Relaxed structures from a DFT study of these cases:
- a regular Si-Si bond with added 2 H near the interface of SiO2 on Si0.75Ge0.25(001) strained to Si
- a regular Si-Si bond near the interface of SiO2 on Si0.75Ge0.25(001) strained to Si

They can include metastable forms and reference structures, such as a clean host or a free molecule. Learned potentials proposed many of the starting structures, and made any amorphous part.

A periodic cell (Ge20H8O69Si113, charge +2), relaxed in r2SCAN:
210
Lattice="10.8886 0 0 0 10.8886 0 0.5327 0.1803 30.2467" pbc="T T T"
O 8.331 2.708 0.246
O 2.817 8.196 0.158
Si 4.394 4.112 0.635
Si 1.66 7.1 0.595
Si 3.936 9.318 0.633
Si 1.286 1.272 0.711
Si 9.138 9.097 0.748
Si 7.252 1.565 0.755
Si 9.447 3.777 0.828
Si 7.45 7.373 0.757
Si 2.812 5.415 1.847
Si 5.582 8.201 1.941
Si 2.831 0.039 1.974
Si 5.681 2.766 2.045
Si 8.323 5.521 1.96
Si 0.095 8.2 1.963
Si 8.29 10.848 2.09
Si 0.052 2.609 2.172
Si 4.218 1.404 3.322
Si 1.501 4.071 3.315
Si 4.204 6.775 3.255
Si 1.469 9.552 3.338
Si 6.999 4.149 3.388
Si 9.7 6.803 3.37
Si 6.852 9.551 3.403
Si 9.614 1.278 3.51
Si 2.87 8.172 4.647
Si 2.878 2.761 4.704
Ge 5.534 5.445 4.734
Si 8.297 8.186 4.701
Si 8.312 2.756 4.77
Ge 0.139 5.41 4.754
Ge 0.122 10.82 4.833
Ge 5.508 10.91 4.784
Ge 1.519 1.395 6.139
Si 4.191 4.079 6.148
Ge 1.534 6.834 6.12
Ge 6.944 6.839 6.135
Si 4.153 9.501 6.133
Ge 6.931 1.409 6.165
Si 9.661 4.059 6.171
Si 9.608 9.477 6.182
Si 11.016 2.724 7.547
Si 5.549 2.758 7.539
Si 2.868 5.448 7.53
Si 8.302 5.431 7.511
Si 5.543 8.192 7.517
Si 11.004 8.154 7.52
Si 2.843 10.874 7.522
Si 8.288 10.884 7.536
Si 4.184 1.384 8.859
Si 9.636 1.368 8.901
Si 1.514 4.07 8.883
Si 6.948 4.085 8.89
Si 4.202 6.832 8.898
Si 9.649 6.794 8.87
Si 1.477 9.514 8.877
Si 6.912 9.532 8.887
Si 8.293 8.161 10.212
Si 2.886 2.744 10.26
Si 8.301 2.744 10.276
Ge 5.568 5.44 10.279
Ge 11.001 5.406 10.256
Si 2.848 8.199 10.265
Ge 5.515 10.908 10.258
Ge 10.989 10.857 10.281
Si 9.598 9.469 11.638
Ge 1.528 1.372 11.656
Ge 6.888 1.414 11.681
Si 4.218 4.075 11.689
Si 9.654 4.066 11.685
Ge 1.512 6.789 11.663
Ge 6.972 6.829 11.688
Si 4.156 9.569 11.677
Si 11.056 2.739 13.024
Si 10.933 8.095 13.002
Si 5.551 8.237 12.987
Si 8.223 10.825 12.97
Si 5.542 2.78 13.144
Si 2.91 5.44 13.067
Si 8.327 5.418 13.084
Si 2.831 10.903 13.122
Si 9.608 1.317 14.209
Si 1.402 9.424 14.323
Si 1.556 4.062 14.415
Si 4.259 6.902 14.37
Si 6.883 9.53 14.415
Si 4.165 1.427 14.52
Si 6.968 4.132 14.504
Si 9.649 6.771 14.485
Si 10.839 10.764 15.543
Si 8.41 2.657 15.698
Si 2.802 8.17 15.72
Ge 11.101 5.419 15.839
Ge 5.753 5.74 15.834
Si 8.224 8.148 15.783
Si 3.062 2.989 15.925
Ge 5.53 10.905 15.86
O 1.007 0.794 16.417
Si 10.062 3.649 17.038
Si 9.412 9.648 17.017
Si 7.178 1.243 17.067
Si 4.21 4.62 17.1
Si 1.823 6.585 17.143
Si 3.952 9.626 17.125
Si 0.834 2.063 17.383
O 2.35 2.586 17.443
Ge 6.914 7.155 17.511
O 3.017 5.599 17.68
H 3.042 10.563 17.848
O 8.219 10.807 17.762
O 6.791 2.031 18.433
H 9.693 3.926 18.44
O 5.021 3.998 18.368
O 10.061 9.052 18.413
O 1.115 7.249 18.455
H 7.683 10.399 18.492
H 0.512 0.147 18.611
Si 5.364 8.577 18.611
O 0.381 1.092 18.817
Si 6.335 3.444 19.112
O 7.583 4.489 19.112
O 9.579 6.488 19.181
Si 10.651 7.708 19.187
Si 8.007 6.048 19.399
O 6.093 9.862 19.428
O 4.77 7.587 19.773
Si 10.967 1.301 20.515
O 5.911 3.145 20.619
O 0.77 2.703 20.744
O 11.06 8.208 20.664
O 9.384 1.273 20.795
O 4.691 0.833 20.916
Si 5.697 10.463 20.922
O 7.757 6.31 20.985
O 0.743 10.822 21.039
O 3.316 3.023 21.195
Si 4.761 2.373 21.449
Si 4.594 7.724 21.389
O 7.081 10.999 21.528
O 1.653 5.059 21.558
Si 1.852 3.451 21.729
O 4.998 9.261 21.745
Si 10.945 9.464 21.675
O 3.065 7.363 21.754
O 9.364 9.775 21.846
Si 8.614 0.317 21.906
O 5.542 6.713 22.194
Si 7.023 6.116 22.437
Si 2.358 6.141 22.551
O 6.969 4.558 22.884
O 5.23 2.51 22.985
O 0.779 9.192 23.065
O 1.488 2.871 23.181
O 8.759 0.996 23.335
O 3.478 5.28 23.332
O 1.329 6.717 23.639
O 7.719 6.976 23.608
Si 6.193 3.5 23.855
H 1.871 3.235 23.99
Si 0.66 8.064 24.232
O 10.011 7.751 24.495
O 7.195 2.568 24.703
Si 8.074 1.213 24.792
O 5.3 4.349 24.895
Si 3.888 5.123 24.889
Si 8.578 7.22 24.967
O 7.169 10.794 25.138
O 2.696 4.202 25.496
O 4.014 6.571 25.572
O 1.365 8.596 25.553
O 9.295 1.426 25.814
O 8.716 5.811 25.759
O 7.95 8.374 25.915
O 5.428 8.817 25.932
H 2.819 10.596 26.085
Si 6.863 9.554 26.159
O 0.74 2.687 26.377
Si 4.534 7.662 26.663
Si 2.147 9.444 26.695
Si 2.014 3.574 26.831
Si 10.152 2.243 26.915
O 9.355 3.62 27.239
Si 8.966 5.198 27.245
O 3.255 8.413 27.311
O 3.114 2.639 27.547
O 5.285 4.167 27.65
O 6.904 10.195 27.647
O 1.615 4.8 27.79
O 5.405 6.842 27.759
O 1.091 9.974 27.797
O 10.178 6.051 27.928
O 5.358 1.461 27.97
O 10.367 1.213 28.147
O 7.599 5.37 28.076
Si 4.557 2.836 28.246
Si 6.016 5.454 28.34
Si 6.141 0.249 28.723
Si 0.58 5.547 28.782
Si 11.021 10.772 28.828
O 9.903 9.75 29.415
O 1.389 6.745 29.503
O 5.094 10.211 29.541
H 7.696 7.327 29.569
O 7.22 0.949 29.693
O 4.395 3.134 29.832
O 10.92 4.465 29.842
H 2.329 2.381 29.947
O 5.752 5.375 29.943
O 0.955 0.318 30.145

A periodic cell (Ge20H8O69Si113, charge +2), relaxed in r2SCAN:
210
Lattice="10.8886 0 0 0 10.8886 0 0.5327 0.1803 30.2467" pbc="T T T"
O 2.813 8.2 0.15
O 8.329 2.712 0.243
Si 4.395 4.119 0.635
Si 1.655 7.104 0.589
Si 3.932 9.321 0.63
Si 1.282 1.28 0.712
Si 9.135 9.103 0.747
Si 7.25 1.571 0.755
Si 9.446 3.783 0.825
Si 7.448 7.378 0.757
Si 2.811 5.422 1.845
Si 5.58 8.208 1.939
Si 2.829 0.043 1.97
Si 5.682 2.773 2.046
Si 8.324 5.527 1.959
Si 0.094 8.206 1.959
Si 8.29 10.855 2.09
Si 0.052 2.62 2.172
Si 4.219 1.407 3.32
Si 1.504 4.078 3.317
Si 4.205 6.78 3.254
Si 1.471 9.556 3.336
Si 7.003 4.154 3.387
Si 9.702 6.808 3.369
Si 6.853 9.555 3.403
Si 9.617 1.284 3.508
Si 2.874 8.178 4.647
Si 2.882 2.766 4.702
Ge 5.538 5.451 4.733
Si 8.301 8.192 4.701
Si 8.316 2.761 4.77
Ge 0.142 5.417 4.756
Ge 0.127 10.826 4.83
Ge 5.512 10.916 4.784
Ge 1.526 1.398 6.139
Si 4.199 4.083 6.146
Ge 1.541 6.84 6.123
Ge 6.949 6.843 6.134
Si 4.159 9.505 6.133
Ge 6.938 1.414 6.167
Si 9.667 4.063 6.172
Si 9.616 9.482 6.179
Si 0.135 2.728 7.546
Si 5.557 2.763 7.54
Si 8.307 5.435 7.513
Si 2.877 5.452 7.529
Si 5.55 8.197 7.517
Si 11.011 8.163 7.522
Si 2.85 10.88 7.523
Si 8.301 10.89 7.535
Si 4.194 1.387 8.861
Si 9.647 1.372 8.906
Si 1.524 4.072 8.88
Si 6.956 4.087 8.893
Si 4.212 6.835 8.9
Si 9.656 6.8 8.869
Si 1.485 9.521 8.881
Si 6.926 9.537 8.882
Ge 11.012 5.409 10.248
Si 8.302 8.168 10.213
Si 2.895 2.748 10.261
Si 8.31 2.747 10.281
Ge 5.578 5.444 10.284
Si 2.859 8.205 10.264
Ge 5.537 10.914 10.254
Ge 11.004 10.866 10.293
Si 9.603 9.477 11.64
Ge 1.549 1.381 11.672
Ge 6.903 1.415 11.691
Si 4.228 4.074 11.693
Si 9.668 4.074 11.681
Ge 1.519 6.791 11.657
Ge 6.983 6.833 11.693
Si 4.181 9.571 11.664
Si 11.057 2.745 13.03
Si 10.944 8.098 12.995
Si 5.565 8.245 12.991
Si 8.237 10.829 12.986
Si 2.917 5.444 13.065
Si 8.344 5.422 13.083
Si 2.884 10.911 13.116
Si 5.554 2.787 13.152
Si 9.624 1.325 14.225
Si 1.434 9.438 14.28
Si 1.57 4.069 14.419
Si 4.275 6.893 14.371
Si 6.888 9.531 14.428
Si 4.213 1.416 14.547
Si 6.993 4.133 14.503
Si 9.642 6.798 14.486
Si 10.882 10.745 15.51
Si 8.375 2.634 15.714
Si 2.822 8.201 15.701
Ge 11.062 5.407 15.844
Ge 5.778 5.74 15.834
Si 8.232 8.166 15.804
Si 3.065 2.973 15.924
Ge 5.606 10.928 15.911
O 1.022 0.787 16.419
Si 10.042 3.624 17.035
Si 1.883 6.522 17.031
Si 9.416 9.714 16.988
Si 4.257 4.576 17.08
Si 3.971 9.648 17.101
Si 7.338 1.129 17.18
Si 0.829 2.056 17.375
O 2.338 2.602 17.444
Ge 6.901 7.176 17.522
O 3.053 5.58 17.673
O 8.439 10.872 17.666
H 3.04 10.564 17.824
O 5.059 3.935 18.341
O 10.239 8.995 18.285
H 9.704 3.931 18.44
O 6.882 1.987 18.493
H 0.454 0.147 18.592
O 1.227 7.103 18.637
Si 5.328 8.592 18.618
O 0.374 1.093 18.819
Si 6.365 3.389 19.12
O 7.582 4.478 19.148
O 9.579 6.491 19.179
Si 10.598 7.727 19.214
Si 7.979 6.045 19.397
H 1.872 6.954 19.357
O 5.949 9.865 19.47
O 4.666 7.585 19.747
Si 10.923 1.3 20.505
O 5.883 3.116 20.618
O 11.069 8.223 20.663
O 9.343 1.255 20.787
O 0.726 2.702 20.752
O 4.63 0.819 20.998
O 7.763 6.336 20.986
Si 5.63 10.442 20.959
O 0.716 10.832 21.051
O 3.285 3.033 21.193
Si 4.549 7.705 21.37
Si 4.728 2.373 21.465
O 1.613 5.052 21.558
O 7.028 10.952 21.566
Si 1.818 3.437 21.73
O 3.008 7.318 21.704
Si 10.925 9.484 21.694
O 4.936 9.226 21.785
O 9.341 9.757 21.838
Si 8.567 0.296 21.891
O 5.502 6.671 22.14
Si 6.995 6.116 22.42
Si 2.325 6.119 22.567
O 6.966 4.557 22.861
O 5.189 2.544 23
O 0.771 9.188 23.07
O 1.46 2.872 23.188
O 8.741 0.978 23.319
O 3.456 5.275 23.336
O 1.304 6.712 23.648
O 7.643 6.985 23.613
Si 6.186 3.515 23.848
H 1.871 3.217 23.992
Si 0.619 8.056 24.234
O 9.96 7.748 24.431
O 7.188 2.573 24.684
Si 8.064 1.215 24.776
O 5.315 4.387 24.889
Si 3.886 5.128 24.893
Si 8.538 7.225 24.951
O 7.154 10.804 25.137
O 2.707 4.192 25.5
O 3.995 6.585 25.561
O 1.291 8.573 25.576
O 8.705 5.821 25.744
O 9.29 1.435 25.793
O 7.937 8.383 25.91
O 5.414 8.827 25.935
H 2.77 10.574 26.027
Si 6.85 9.564 26.159
O 0.732 2.693 26.372
Si 4.516 7.671 26.658
Si 2.111 9.44 26.683
Si 2.008 3.575 26.833
Si 10.139 2.25 26.901
O 9.34 3.628 27.221
Si 8.953 5.206 27.232
O 3.229 8.42 27.295
O 3.099 2.639 27.558
O 5.267 4.172 27.644
O 6.899 10.202 27.646
O 1.606 4.811 27.779
O 5.381 6.846 27.753
O 1.082 9.995 27.796
O 10.167 6.055 27.917
O 5.352 1.466 27.967
O 10.346 1.22 28.135
O 7.583 5.381 28.056
Si 4.548 2.839 28.249
Si 6.001 5.46 28.332
Si 6.136 0.256 28.723
Si 0.57 5.553 28.774
Si 11.006 10.787 28.826
O 9.895 9.758 29.412
O 1.38 6.75 29.497
O 5.09 10.215 29.537
H 7.697 7.329 29.568
O 7.214 0.956 29.692
O 4.395 3.137 29.835
O 10.912 4.468 29.83
H 2.329 2.388 29.948
O 5.748 5.38 29.936
O 0.937 0.34 30.141

A periodic cell (Ge20H8O69Si113, charge +2), relaxed in HSE06:
210
Lattice="10.8886 0 0 0 10.8886 0 0.5327 0.1803 30.2467" pbc="T T T"
O 2.862 8.193 0.183
O 8.36 2.718 0.277
Si 4.445 4.144 0.62
Si 1.703 7.102 0.614
Si 1.319 1.27 0.708
Si 3.975 9.317 0.654
Si 7.282 1.572 0.768
Si 7.501 7.382 0.784
Si 9.187 9.116 0.764
Si 9.477 3.78 0.862
Si 2.867 5.427 1.861
Si 2.855 0.034 1.983
Si 5.715 2.784 2.043
Si 8.362 5.528 1.99
Si 0.139 8.209 1.975
Si 5.627 8.205 1.958
Si 8.331 10.86 2.107
Si 0.09 2.599 2.183
Si 4.253 1.412 3.314
Si 1.551 4.068 3.313
Si 4.251 6.782 3.274
Si 7.035 4.152 3.401
Si 9.746 6.813 3.38
Si 1.513 9.551 3.357
Si 6.899 9.553 3.413
Si 9.658 1.283 3.533
Si 2.925 2.765 4.706
Ge 0.19 5.413 4.75
Si 2.92 8.179 4.662
Si 8.347 8.193 4.709
Ge 5.55 0.032 4.778
Si 8.354 2.767 4.781
Ge 5.579 5.449 4.753
Ge 0.175 10.824 4.853
Ge 1.581 6.834 6.125
Ge 6.999 6.842 6.146
Si 4.209 9.509 6.139
Ge 1.585 1.4 6.157
Ge 6.974 1.412 6.17
Si 4.234 4.076 6.158
Si 9.71 4.073 6.174
Si 9.654 9.48 6.192
Si 0.174 2.734 7.54
Si 5.596 2.758 7.548
Si 2.912 5.446 7.533
Si 8.362 5.441 7.528
Si 0.165 8.159 7.523
Si 5.601 8.205 7.52
Si 2.922 10.883 7.545
Si 8.337 10.89 7.538
Si 4.269 1.383 8.904
Si 9.689 1.378 8.891
Si 1.553 4.071 8.883
Si 7.003 4.077 8.887
Si 4.255 6.836 8.879
Si 9.7 6.818 8.889
Si 1.532 9.522 8.866
Si 6.973 9.541 8.896
Si 2.908 8.209 10.237
Si 8.353 8.197 10.238
Si 2.918 2.739 10.255
Si 8.356 2.735 10.278
Ge 5.622 5.442 10.251
Ge 11.05 5.417 10.261
Ge 5.632 10.913 10.321
Ge 11.046 10.873 10.264
Si 4.267 4.066 11.643
Ge 1.579 6.807 11.638
Ge 1.569 1.365 11.67
Si 9.678 4.075 11.676
Ge 7.012 6.836 11.661
Si 9.678 9.517 11.66
Si 4.206 9.56 11.663
Ge 7.052 1.397 11.785
Si 11.101 2.772 13.011
Si 2.983 5.451 13.015
Si 11.013 8.129 12.97
Si 5.603 8.237 12.968
Si 5.567 2.762 13.097
Si 8.344 5.43 13.063
Si 2.906 10.897 13.116
Si 8.444 10.837 13.173
Si 1.615 4.101 14.34
Si 4.291 6.9 14.344
Si 1.504 9.408 14.324
Si 9.706 1.545 14.428
Si 6.913 4.156 14.431
Si 9.698 6.81 14.392
Si 6.926 9.498 14.41
Si 4.233 1.405 14.501
Si 8.25 2.777 15.742
Ge 11.135 5.468 15.712
Si 2.844 8.094 15.739
Si 8.255 8.088 15.728
O 10.743 1.029 15.839
Ge 5.587 5.589 15.823
Ge 5.632 10.905 15.849
Si 2.917 2.834 15.855
Si 0.364 10.27 16.122
Si 9.92 3.87 16.927
O 1.938 2.081 16.981
Si 4.007 9.63 17.035
Si 7.301 1.13 17.138
Si 4.06 4.427 17.146
Si 0.341 2.031 17.21
Si 1.78 6.53 17.161
Si 9.307 9.533 17.161
H 1.364 10.462 17.189
Ge 7.12 6.75 17.362
O 8.379 10.839 17.53
O 2.905 5.464 17.714
H 3.175 10.608 17.779
H 6.428 8.175 17.952
H 9.629 4.207 18.321
O 4.983 3.865 18.36
O 0.993 7.2 18.416
O 6.789 1.918 18.464
O 9.695 8.742 18.531
O 10.849 1.24 18.564
Si 5.179 8.735 18.779
Si 6.257 3.276 19.166
O 7.492 4.34 19.261
O 9.592 6.244 19.347
Si 10.548 7.563 19.257
Si 8.019 5.856 19.511
O 5.771 9.999 19.576
O 4.814 7.549 19.805
Si 10.785 1.266 20.204
O 0.654 2.614 20.644
O 5.75 2.96 20.636
O 9.241 1.25 20.723
O 11.001 8.129 20.686
O 0.593 10.786 20.743
O 7.674 6.292 21.017
Si 5.553 10.44 21.142
O 4.492 0.745 21.261
O 3.172 2.987 21.252
Si 4.551 7.627 21.439
Si 4.594 2.331 21.572
O 1.495 4.973 21.588
Si 10.885 9.5 21.552
Si 1.654 3.347 21.694
O 3.015 7.218 21.652
O 6.981 10.934 21.651
O 9.313 9.782 21.822
Si 8.548 0.317 21.876
O 4.923 9.143 21.875
O 5.488 6.619 22.248
Si 2.244 6.076 22.518
Si 6.988 6.077 22.489
O 6.967 4.513 22.893
O 0.771 9.288 22.938
O 5.102 2.585 23.073
O 1.262 2.767 23.141
O 8.71 1.023 23.301
O 3.358 5.257 23.343
O 1.251 6.788 23.554
O 7.695 6.947 23.636
H 1.65 3.12 23.945
Si 6.146 3.517 23.892
Si 0.632 8.173 24.113
O 9.976 7.889 24.408
O 7.129 2.557 24.722
Si 8.061 1.232 24.767
O 5.29 4.446 24.891
Si 3.844 5.157 24.877
Si 8.606 7.268 24.947
O 7.184 10.805 25.152
O 1.36 8.694 25.431
O 2.702 4.226 25.542
O 3.978 6.625 25.515
O 8.85 5.879 25.746
O 9.29 1.487 25.771
O 7.943 8.381 25.917
O 5.428 8.841 25.947
H 2.812 10.658 26.067
Si 6.868 9.569 26.166
O 0.752 2.696 26.392
Si 4.5 7.685 26.629
Si 2.12 9.49 26.622
Si 10.145 2.27 26.892
Si 2.023 3.581 26.856
O 9.371 3.66 27.228
Si 9 5.242 27.232
O 3.21 8.443 27.246
O 3.124 2.651 27.576
O 5.318 4.153 27.644
O 5.338 6.831 27.729
O 1.049 9.989 27.726
O 6.914 10.206 27.656
O 1.611 4.795 27.824
O 5.365 1.462 28.004
O 7.593 5.44 27.989
O 10.187 6.063 27.991
O 10.334 1.219 28.114
Si 4.575 2.845 28.256
Si 6.017 5.472 28.298
Si 6.166 0.257 28.741
Si 0.597 5.551 28.819
Si 11.027 10.796 28.788
O 9.943 9.775 29.438
O 1.425 6.737 29.537
H 7.755 7.315 29.6
O 5.139 10.214 29.575
O 7.245 0.959 29.71
O 4.425 3.167 29.838
O 10.953 4.479 29.892
O 5.793 5.393 29.91
H 2.414 2.415 30.013
O 1.011 0.366 30.065

A periodic cell (Ge20H8O69Si113, charge +2), relaxed in HSE06:
210
Lattice="10.8886 0 0 0 10.8886 0 0.5327 0.1803 30.2467" pbc="T T T"
O 2.855 8.201 0.184
O 8.35 2.724 0.278
Si 4.441 4.144 0.618
Si 1.699 7.107 0.618
Si 1.317 1.274 0.708
Si 3.971 9.323 0.656
Si 7.277 1.573 0.77
Si 7.496 7.389 0.793
Si 9.185 9.119 0.773
Si 9.466 3.786 0.867
Si 2.865 5.433 1.862
Si 2.852 0.042 1.986
Si 5.708 2.786 2.045
Si 8.354 5.535 1.999
Si 0.136 8.213 1.984
Si 5.621 8.214 1.965
Si 8.327 10.866 2.112
Si 0.084 2.605 2.182
Si 4.245 1.421 3.322
Si 1.543 4.076 3.314
Si 4.244 6.791 3.28
Si 7.024 4.159 3.406
Si 9.737 6.822 3.389
Si 1.507 9.562 3.363
Si 6.892 9.564 3.42
Si 9.651 1.294 3.538
Si 2.917 2.777 4.712
Si 2.913 8.19 4.67
Si 8.339 8.205 4.718
Ge 5.543 0.044 4.787
Si 8.346 2.778 4.788
Ge 0.184 5.422 4.756
Ge 5.571 5.46 4.761
Ge 0.168 10.837 4.86
Ge 1.572 6.848 6.133
Si 4.2 9.523 6.149
Ge 1.576 1.414 6.166
Ge 6.965 1.427 6.178
Si 4.224 4.091 6.166
Si 9.701 4.087 6.183
Ge 6.988 6.857 6.156
Si 9.645 9.495 6.2
Si 2.903 5.463 7.543
Si 8.354 5.459 7.538
Si 0.156 8.175 7.532
Si 5.591 8.221 7.534
Si 8.327 10.906 7.549
Si 0.166 2.75 7.551
Si 5.587 2.775 7.556
Si 2.913 10.899 7.555
Si 4.261 1.402 8.915
Si 9.677 1.397 8.902
Si 1.544 4.09 8.895
Si 6.991 4.099 8.896
Si 9.691 6.837 8.901
Si 4.239 6.855 8.895
Si 1.521 9.54 8.877
Si 6.963 9.558 8.91
Si 2.914 2.762 10.268
Si 8.345 2.76 10.286
Ge 11.042 5.439 10.274
Ge 5.612 5.465 10.264
Si 2.89 8.228 10.255
Si 8.345 8.216 10.254
Ge 5.621 10.933 10.336
Ge 11.034 10.89 10.275
Ge 1.557 1.388 11.674
Si 4.259 4.095 11.661
Si 9.662 4.104 11.686
Ge 1.558 6.831 11.664
Ge 6.999 6.859 11.679
Si 9.668 9.537 11.679
Si 4.193 9.58 11.678
Ge 7.041 1.425 11.794
Si 11.091 2.799 13.01
Si 2.977 5.484 13.035
Si 10.983 8.143 13.007
Si 5.59 8.262 12.988
Si 5.567 2.793 13.113
Si 8.331 5.453 13.084
Si 2.884 10.919 13.123
Si 8.431 10.868 13.182
Si 1.591 4.135 14.342
Si 1.49 9.427 14.342
Si 9.706 1.571 14.431
Si 9.643 6.848 14.444
Si 4.296 6.92 14.376
Si 6.913 9.537 14.424
Si 4.21 1.44 14.493
Si 6.904 4.187 14.463
Ge 11.119 5.504 15.721
O 10.75 1.055 15.844
Si 8.278 2.821 15.76
Si 2.908 2.873 15.842
Si 2.861 8.147 15.759
Si 8.182 8.126 15.789
Ge 5.599 10.943 15.846
Ge 5.629 5.647 15.864
Si 0.352 10.294 16.142
O 1.961 2.095 16.984
Si 9.947 3.896 16.965
Si 7.285 1.172 17.108
Si 4.059 4.47 17.118
Si 1.783 6.57 17.148
Si 4.053 9.631 17.111
Si 0.365 2.053 17.209
Si 9.279 9.563 17.181
H 1.368 10.473 17.198
Ge 6.948 6.984 17.494
O 8.273 10.819 17.633
O 2.902 5.499 17.705
H 3.24 10.54 17.961
O 4.95 3.86 18.337
H 9.683 4.2 18.372
O 0.982 7.236 18.4
O 6.75 1.911 18.466
Si 5.376 8.404 18.535
O 10.864 1.233 18.551
O 9.693 8.796 18.562
Si 6.255 3.318 19.118
H 6.858 10.226 19.104
O 7.493 4.367 19.162
Si 10.537 7.58 19.244
O 9.57 6.275 19.31
Si 7.983 5.901 19.441
O 6.088 9.785 19.512
O 4.776 7.54 19.767
Si 10.829 1.25 20.187
O 0.696 2.595 20.629
O 5.784 3.049 20.614
O 9.287 1.242 20.723
O 11.009 8.111 20.684
O 0.629 10.768 20.735
O 4.617 0.75 21.009
O 7.663 6.248 20.989
Si 5.634 10.418 21.083
O 3.203 2.929 21.238
Si 4.539 7.621 21.379
Si 4.652 2.318 21.491
Si 10.926 9.48 21.547
O 1.54 4.951 21.56
O 3.01 7.23 21.647
O 7.048 10.915 21.581
Si 1.692 3.327 21.68
O 4.921 9.165 21.755
O 9.357 9.777 21.835
Si 8.612 0.315 21.881
O 5.491 6.661 22.224
Si 2.256 6.066 22.501
Si 6.977 6.064 22.457
O 6.913 4.506 22.884
O 0.806 9.264 22.936
O 5.16 2.469 23.008
O 1.294 2.759 23.13
O 8.715 1.016 23.304
O 3.377 5.253 23.323
O 1.25 6.756 23.54
O 7.693 6.921 23.613
H 1.654 3.137 23.936
Si 6.129 3.464 23.862
Si 0.633 8.142 24.105
O 9.971 7.87 24.375
O 7.136 2.544 24.709
Si 8.063 1.221 24.773
O 5.232 4.334 24.872
Si 3.833 5.13 24.865
Si 8.602 7.25 24.925
O 7.185 10.792 25.144
O 1.344 8.651 25.436
O 2.653 4.245 25.524
O 4.021 6.591 25.506
O 8.847 5.867 25.735
O 9.291 1.477 25.776
O 7.943 8.369 25.893
O 5.429 8.83 25.941
H 2.8 10.621 26.046
Si 6.87 9.556 26.162
O 0.75 2.688 26.4
Si 4.51 7.666 26.623
Si 2.112 9.458 26.617
Si 10.145 2.262 26.899
Si 2.018 3.582 26.854
O 9.369 3.653 27.226
Si 9.007 5.239 27.225
O 3.208 8.41 27.23
O 3.144 2.659 27.543
O 5.34 4.153 27.638
O 6.914 10.199 27.649
O 5.351 6.83 27.732
O 1.05 9.971 27.724
O 1.62 4.782 27.842
O 5.372 1.461 28
O 7.608 5.447 27.993
O 10.203 6.061 27.967
O 10.335 1.206 28.115
Si 4.585 2.848 28.245
Si 6.031 5.471 28.302
Si 6.168 0.253 28.739
Si 0.598 5.552 28.821
Si 11.032 10.785 28.79
O 9.947 9.77 29.443
O 1.423 6.741 29.538
H 7.751 7.324 29.607
O 5.138 10.213 29.571
O 7.247 0.954 29.709
O 4.419 3.175 29.824
O 10.933 4.491 29.891
O 5.8 5.39 29.911
H 2.407 2.421 30.01
O 1.023 0.362 30.058
